Computed values

Within HLE17, NdPd2Sn2 in I4/mmm, tetragonal (-3% uniaxial strain along [100]) (remark: doubtful) is found to have an electronic DOS in a window of about ±0.2 eV centered on the Fermi energy of 0.731 states/eV per atom and a spin polarization near the Fermi level of 11.43 %.
Within r2SCAN meta-GGA, Ba2Ag4Sn3As in P-4m2, tetragonal is found to have an electronic DOS in a window of about ±0.2 eV centered on the Fermi energy of 0.413 states/eV per atom.
Ti2Co3NiSiGe3 in P1, triclinic (+2% uniaxial strain along [100], other dimensions held) was studied in HSE06 hybrid DFT, where its electronic DOS in a window of about ±0.2 eV centered on the Fermi energy equals 0.426 states/eV per atom, its energy difference ΔE with respect to the unstrained lattice equals 4.947 meV atom⁻¹ and its uniaxial stress (tension positive) equals 5.619 GPa.
Within HSE06 hybrid DFT, LaIrGe2 in Cmcm, orthorhombic is found to have an electronic DOS in a window of about ±0.2 eV centered on the Fermi energy of 0.375 states/eV per atom.
UNI in P4/nmm, tetragonal was studied in rVV10+SOC (remark: doubtful), where its electronic DOS in a window of about ±0.2 eV centered on the Fermi energy equals 0.981 states/eV per atom.
Mn4AuC2As in P-6m2, hexagonal was studied in HSE06 hybrid DFT (remark: doubtful), where its electronic DOS in a window of about ±0.2 eV centered on the Fermi energy equals 0.308 states/eV per atom.
Within DFT (PBEsol), manganese(II) telluride in P6_3/mmc, hexagonal (-2% biaxial strain in the (0001) plane) (remark: doubtful) is found to have an electronic DOS in a window of about ±0.2 eV centered on the Fermi energy of 0.381 states/eV per atom.
Cr7Pt in I4/mmm, tetragonal was studied in DFT (PBEsol) (remark: doubtful), where its electronic DOS in a window of about ±0.2 eV centered on the Fermi energy equals 0.844 states/eV per atom, its spin polarization near the Fermi level equals 27.78 % and its largest atomic spin magnetic moment equals 1.143 μB.
Within MGGAC, Mo2VS6 in C2/m, monoclinic is found to have an electronic DOS in a window of about ±0.2 eV centered on the Fermi energy of 0.315 states/eV per atom, a spin polarization near the Fermi level of 29.02 % and a largest atomic spin magnetic moment of 0.837 μB.
Within DFT (PBEsol), Ca4RhSn3 in Pmm2, orthorhombic (remark: doubtful: it relaxed to a cell whose proportions differ from the given one's by over 8%) is found to have an electronic DOS in a window of about ±0.2 eV centered on the Fermi energy of 0.573 states/eV per atom.
Within r²SCAN+SOC, TiWCu2Rh2 in Imm2, orthorhombic is found to have an electronic DOS in a window of about ±0.2 eV centered on the Fermi energy of 0.932 states/eV per atom.
Within r2SCAN meta-GGA, NiPSiO in Pmc21 is found to have an electronic DOS in a window of about ±0.2 eV centered on the Fermi energy of 0.282 states/eV per atom.
Cd3SeTe2 in P-3m1 was studied in WC, where its electronic DOS in a window of about ±0.2 eV centered on the Fermi energy equals 0.419 states/eV per atom.
Sr2Ni3Ag4 in Fmmm, orthorhombic was studied in r2SCAN meta-GGA, where its electronic DOS in a window of about ±0.2 eV centered on the Fermi energy equals 0.442 states/eV per atom.
Within HISS, NiCo4Ge2 in R-3m (-0.75% biaxial strain in the (0001) plane) is found to have an electronic DOS in a window of about ±0.2 eV centered on the Fermi energy of 0.291 states/eV per atom, a spin polarization near the Fermi level of -20.47 % and a largest atomic spin magnetic moment of 1.828 μB.
Ge6SiC in P3m1, trigonal was studied in mBEEF, where its electronic DOS in a window of about ±0.2 eV centered on the Fermi energy equals 0.056 states/eV per atom.
Within vdW-DF3-opt2, Nb2CSe2 in R-3m, rhombohedral (started as C2/m) is found to have an electronic DOS in a window of about ±0.2 eV centered on the Fermi energy of 0.223 states/eV per atom and an energy difference ΔE with respect to the P-3m1 phase of 3.47 meV atom⁻¹.
HfZr2CoNi2Al3 in Amm2, orthorhombic (+2% biaxial strain in the (001) plane) was studied in r²SCAN+SOC, where its electronic DOS in a window of about ±0.2 eV centered on the Fermi energy equals 0.647 states/eV per atom, its energy difference ΔE with respect to the unstrained lattice equals 8.874 meV atom⁻¹ and its mean in-plane stress (negative in compression) equals 4.428 GPa.
NbSbTe in P4/nmm, tetragonal (on the lattice of PuSbTe) was studied in r2SCAN meta-GGA, where its electronic DOS in a window of about ±0.2 eV centered on the Fermi energy equals 1.018 states/eV per atom.
Zr3AlTe in Cmcm was studied in DFT-LDA, where its electronic DOS in a window of about ±0.2 eV centered on the Fermi energy equals 0.764 states/eV per atom.
VSiP in P4/nmm, tetragonal (on the lattice of TaSiP) was studied in DFT (PBEsol), where its electronic DOS in a window of about ±0.2 eV centered on the Fermi energy equals 0.297 states/eV per atom, its isotropic shear modulus μ (Hill approximation) equals 87.12 GPa, its E_Hill equals 199.9 GPa, its elastic modulus C11 equals 240.8 GPa, its elastic modulus C12 equals 42.86 GPa and its elastic modulus C13 equals 12.78 GPa.
Within r2SCAN meta-GGA, cubic lanthanum titanium trioxide (at 4 GPa) is found to have an electronic DOS in a window of about ±0.2 eV centered on the Fermi energy of 0.401 states/eV per atom.
FeCoPtPd in Pmmm, orthorhombic was studied in rMS-RPBEl, where its electronic DOS in a window of about ±0.2 eV centered on the Fermi energy equals 0.428 states/eV per atom, its average Fermi velocity equals 5.219 10⁵ m/s, its spin polarization near the Fermi level equals -15.76 % and its largest atomic spin magnetic moment equals 3.192 μB.
SnReSe4 in P2/m, monoclinic was studied in rev-vdW-DF2, where its electronic DOS in a window of about ±0.2 eV centered on the Fermi energy equals 0.672 states/eV per atom, its spin polarization near the Fermi level equals 17.49 % and its largest atomic spin magnetic moment equals 0.727 μB.